Calculated properties

Ti4CuBi2 [C2/c], Ti_Bi⁰ defect, 28-atom cell, from the pure elements by SOGGA (remark: doubtful: it includes the strain energy of another functional's geometry) -> E_form 1.87 eV
BaSrCu2S2F2 [P4mm], Va_Cu⁰ defect, 32-atom cell, from the pure elements by PBEsol+D3(BJ) (remark: doubtful: it includes the strain energy of another functional's geometry) -> E_form 0.39 eV
WPtCu [P4/nmm], H_i⁰ defect, 54-atom cell, from the pure elements by PET-MAD-S 1.6 (machine-learned potential) -> E_form 0.48 eV
Pt7PdGe2Si6 [Pm], Va_Pt⁰ defect (site 3 of 7), 32-atom cell, from the pure elements by optB88-vdW (remark: doubtful: it includes the strain energy of another functional's geometry) -> E_form 0.71 eV
TaAu4 [C2/m], Va_Au⁰ defect (site 2 of 2), 30-atom cell, Au-rich by PBEsol -> E_form 0.81 eV
YMn4Al8 [I4/mmm], Y_Al⁰ defect (12-fold site), 26-atom cell, from the pure elements by PET-OMat-S (machine-learned potential) -> E_form 2.49 eV
TiTa2W5 [I4/mmm], Va_Ti⁰ defect, 32-atom cell, from the pure elements by SG4 (remark: doubtful: it includes the strain energy of another functional's geometry) -> E_form 4.61 eV
Mo2RuAl5 [P4/mmm], Va_Al⁰ defect (next to 8 Al and 4 Mo), 32-atom cell, from the pure elements by PBEsol -> E_form 1.55 eV
MgNi2Al [Fm-3m], Al_Mg⁰ defect, 32-atom cell, from the pure elements by PET-OMat-S (machine-learned potential) -> E_form -1.02 eV
NbPt6Sn [P4/mmm], Va_Pt⁰ defect (next to 4 Nb and 8 Pt), 32-atom cell, from the pure elements by HSE06 (remark: doubtful: it includes the strain energy of another functional's geometry) -> E_form 1.80 eV
BaLa4FeCu4O13 [P4/m], Va_La⁰ defect, 46-atom cell, from the pure elements by SOGGA (remark: doubtful: it includes the strain energy of another functional's geometry) -> E_form 9.15 eV
In5Sn2Bi4 [P2/m], neutral Bi-on-In antisite (site 2 of 3), 33-atom cell, from the pure elements by vdW-DF3-opt2 (remark: doubtful: it includes the strain energy of another functional's geometry) -> E_form 0.21 eV